We ran B2GP-PLYP-D3(BJ)//ωB97X-D3(BJ) on the gas-phase dissociative electron attachment e⁻ + ZrCl(OMe)3 → ZrCl(OMe)2 + OCH3⁻ (remark: not checked against measurements) and found that its thermochemical threshold energy at 0 K is 3.47 eV.

We ran B2GP-PLYP-D3(BJ)//ωB97X-D3(BJ) on the polar dissociation of an isolated ReO3Cl molecule to ReO3⁺ and Cl⁻ by electron impact (remark: not checked against measurements) and found that its thermochemical threshold energy at 0 K is 11.06 eV.

When the reaction SiF(OH)(g) + e⁻ → Si(OH)⁻(g) + F(g) is calculated with ωB97M-V//ωB97X-D3(BJ) (remark: not checked against measurements), the thermochemical threshold energy at 0 K is 6.28 eV.

When the gas-phase dissociative electron attachment e⁻ + Rh(C5Me5)(CO)2 → Rh(C5Me5)(CO)⁻ + CO is calculated with ωB97M-V//ωB97X-D3(BJ) (remark: not checked against measurements), the thermochemical threshold energy at 0 K is 0.93 eV.

We ran PBE0-D3(BJ)//ωB97X-D3(BJ) on the gas-phase dissociative electron attachment e⁻ + ReO3(OH) → ReO3⁻ + OH (remark: not checked against measurements) and found that its thermochemical threshold energy at 0 K is 1.18 eV.

When the process OsBr(g) + e⁻ → Os⁺(g) + Br(g) + 2e⁻ is calculated with B2GP-PLYP-D3(BJ)//ωB97X-D3(BJ) (remark: not checked against measurements; includes a large, rough spin-orbit shift), the thermochemical threshold energy at 0 K is 11.42 eV.

When the gas-phase ion-pair formation e⁻ + Ru(allyl)2(cod) → Ru(allyl)2⁻ + cod⁺ + e⁻ (cod: 1,5-cyclooctadiene) is calculated with ωB97M-V//ωB97X-D3(BJ) (remark: not checked against measurements), the thermochemical threshold energy at 0 K is 9.74 eV.

When the gas-phase dissociative electron attachment e⁻ + Nb(NMe2)2 → Nb(NMe2)⁻ + NMe2 is calculated with PBE0-D3(BJ)//ωB97X-D3(BJ) (remark: not checked against measurements), the thermochemical threshold energy at 0 K is 3.07 eV.

When the gas-phase dissociative electron attachment e⁻ + AcOtBu → (CH3)3COCO + CH3⁻ (parent molecule: tert-butyl acetate) is calculated with B2GP-PLYP-D3(BJ)//ωB97X-D3(BJ) (remark: not checked against measurements), the thermochemical threshold energy at 0 K is 3.87 eV.

We ran r²SCAN-D4//ωB97X-D3(BJ) on the reaction PbF3(g) + e⁻ → PbF2⁻(g) + F(g) (remark: not checked against measurements) and found that its thermochemical threshold energy at 0 K is 0.40 eV.

We ran PBE0-D3(BJ)//ωB97X-D3(BJ) on the gas-phase dissociative ionization e⁻ + SiMeI → SiMe + I⁺ + 2 e⁻ (remark: not checked against measurements) and found that its thermochemical threshold energy at 0 K is 13.47 eV.

We ran ωB97M-V//ωB97X-D3(BJ) on the gas-phase dissociative electron attachment e⁻ + SnMe2Br → SnMe2⁻ + Br (remark: not checked against measurements) and found that its thermochemical threshold energy at 0 K is 1.68 eV.